| compound | space group | system | functional | remark | result |
|---|---|---|---|---|---|
| Ga₆Ni₂Co₃Rh | I4/mmm | - | r²SCAN | - | magnetic moment 0.28 μB per atom |
| Cd₂Ag₃SbO₆ | C2/m | - | r2SCAN-L | doubtful | hole mass (harmonic mean over directions) 3.223 m_e |
| GeBiSe3 | R-3 | on the lattice of SiBiSe3 | HSE06+D3 | - | mean distance to the nearest neighbour 2.478 Å; mean distance from the Ge site to its 4 nearest neighbours 2.365 Å |
| PdCa₂H₄ | I4/mmm | - | SOGGA11 | without LO-TO splitting | highest zone-center phonon 1708 cm⁻¹ |